Computed values

| compound | symmetry | case | theory | remark | result |
|---|---|---|---|---|---|
| gallium(III) nitride (GaN) | - | cadmium atom occupying a gallium lattice site neighboring a boron atom occupying a gallium lattice site, charge 0, spin 1/2, about C1 symmetry, nucleus: Ga with 4 N at 1.93 to 2.00 Å, 4.39 Å from the atom with the most spin | HSE06 hybrid DFT | the isotropic part lacks core polarization | isotropic ⁶⁹Ga hyperfine coupling a 5.95 MHz; axial ⁶⁹Ga hyperfine coupling b (A∥ = a + 2b) 6.98 MHz |
| HfO2 in the polar orthorhombic Pca2_1 structure with Sr replacing 3.12% of the cations and O vacancies on 1.56% (compensating) and 1.56% (uncompensated) of the O sites | - | zero external stress, random alloy modelled by one Hf31SrO62 SQS | HSE06 hybrid DFT | not checked against measurements | lattice constant a 5.253 Å; lattice constant b 5.036 Å; lattice constant c 5.079 Å |
| a regular As-As bond with added NH near the interface of Al2O3 on As-terminated In0.5Ga0.5As(001) | - | 1.2 Å into the In0.5Ga0.5As from interface 1, the upper As-terminated (001) face of In0.5Ga0.5As against Al2O3 | HISS | one site in one model; a lower structure may be missing; includes a wider rearrangement of the stack; not checked against measurements | binding energy (positive if bound) relative to a free NH radical (charge +1 before and after) 3.57 eV; binding energy (positive if bound) relative to a free NH radical (charge 0 before and after) 3.49 eV; binding energy (positive if bound) relative to a free NH radical (Fermi level at the VBM of In0.5Ga0.5As) 3.57 eV; binding energy (positive if bound) relative to a free NH radical (Fermi level at mid-gap of In0.5Ga0.5As) 3.49 eV; binding energy (positive if bound) relative to a free NH radical (Fermi level at the CBM of In0.5Ga0.5As) 3.49 eV |
| monoclinic HfO2 | P21/c | S on O's site next to Y on Hf's site, in its lowest form at each charge | r2SCAN meta-GGA | not checked against measurements | transition level above valence band (+3/+1) 0.92 eV; pressure coefficient of the transition level's height above the valence band (+3/+1) -2 meV/GPa; pressure coefficient of the transition level's depth below the conduction band (+3/+1) 7 meV/GPa |
| TiCl4 adsorbed on Al-terminated γ-TiAl(110) precovered with 6.6 C2H5 per nm² | - | slab cell with a surface area of 1.37 nm² | rev-vdW-DF2 | this method missed its lab check on clean surfaces; the surface itself rearranges; the program warned about an electronic state; an adsorbed state may be short-lived; may include a further rebuilding of the surface | adsorption energy (negative if bound) -0.56 eV |
| α-PbO2-type TiO2 with 1 In and 1 P both substituting for Ti per 16 formula units | - | energetically preferred among sampled configurations, mechanically free, P1 structure | HSE06 on r2SCAN+rVV10 geometries | not checked against measurements; the α-PbO2-type cell's phonons weren't tested | theoretical band gap 4.2 eV |
| hydroxylated cubic bixbyite Y2O3(111) (3.1 bridging OH/nm²) | - | C atom (in C2H3O2; bonded to 2 O and C) of reacted acetic acid (split into C2H3O2 (on Y) and H (on O)), adsorbate coverage of 0.52 per nm² | r2SCAN ΔSCF on r2SCAN+rVV10 geometries | not checked against measurements; other products may be lower | initial-state part of the C 1s shift (relative to C bonded to 2 O and C in gaseous AcOH) -0.61 eV |
| gallium(III) arsenide (GaAs) | - | tin atom occupying an arsenic lattice site, charge 0, spin 1/2, about C1 symmetry, nucleus: Sn with 4 Ga at 2.54 to 2.65 Å, part of the defect and with the most spin | DD-PBE0 on HSE06 geometries | probably depends on the cell's size; sensitive to the k-mesh | net spin on the atom (in its Voronoi cell) 0.167 electrons |